WC gives Na6CTe in Pmmm, No. 47 a formation energy from the elements of 0.22 eV/atom.
PBE predicts that ZrPbTe3 in P4mm, No. 99 has a V/N of 39.2 A^3/atom.
r²SCAN gives VNa3O4 in I-42m, No. 121 (biaxial ε∥ = +2.4%, (001) plane) a V/N of 14.9 A^3/atom.
MACE-MPA-0 (machine-learned potential) predicts that Li2ScAsS4 in C2/m has a formation energy from the elements of -1.17 eV/atom.
HSE06@PBE predicts that WSeTe in P-3m1, No. 164 has a calculated band gap of 0.98 eV.
PBEsol predicts that VNiAsO6 in Cc, No. 9 has a me* of 1.39 m_0.
PBEsol gives ordered InP0.375As0.625 in Pm, No. 6 (Pm ordering, 46% unlike pairs) a V/N of 27.0 A^3/atom.
BLYP+D3 gives ZnPbCs2Br6 in Pmm2, No. 25 (at 3 gigapascals) a V/N of 35.1 A^3/atom.
HSE06 gives a sheet of VOBr a highest spin moment of any atom of 1.884 Bohr magnetons.
r²SCAN predicts that NbTa2TiN4 in P2/m, No. 10 (at 6 gigapascals) has an a-axis lattice constant of 5.300 Å, a unit-cell parameter b of 3.066 Å, a unit cell dimension c of 5.346 Å, a calculated density of 11.31 g/cm³, a ⟨dNN⟩ of 2.156 Å and a shortest Ta–neighbor distance in the first coordination shell of 2.145 Å.
PBE gives Ge2SeTe in R-3m (at 1.5 GPa) a V/N of 24.2 A^3/atom.
PBEsol predicts that BiYBa2O6 in P4/mmm, No. 123 has a formation energy from the elements of -2.44 eV/atom.